[DFT-r2SCAN] ZB AlN containing 41.7% erbium (cation basis), 0 GPa, Al28Er20N48 quasirandom supercell, single configuration (remark: not checked against measurements): a-axis lattice parameter = 4.711 Å